Calculated properties

formula & system & functional & remark & C_Q(⁷¹Ga) [MHz] \\
\hline
amorphous InGaZnO4 of low density (5.53 g/cm³) & Ga atom (bonded to 4 O; 2.76 Å from the defect) at interstitial H (charge -1; as a hydroxyl; nearest metals Ga at 2.3 Å, Zn at 2.4 Å, Zn at 2.7 Å, Ga at 2.8 Å and In at 2.9 Å) & LAK on r2SCAN geometries & such values missed their lab check; a learned potential made the glass; metals trap two of the electrons, and in HSE06 such forms are almost never as stable as charge +1 & 15.6 \\